First-principles data

With VASP (PBEsol), we obtain for aluminum-doped 4H-SiC with a doping concentration of 10^18.35 cm⁻³, annealed at 1600 °C after growth at 2100 °C, an anion share of 1 and a hydrogen pressure of 10^−4 bar (remark: hydrogen from H2 or its compound with the anion, whichever gives it the lower chemical potential) a log10 of the p-type carrier density in 1/cm³ of 17.71, an acceptor ionization energy EA of 0.160 eV, a log₁₀ of the solute saturation concentration in cm⁻³ of 20.62 and a dopant supersaturation of -1.56 eV.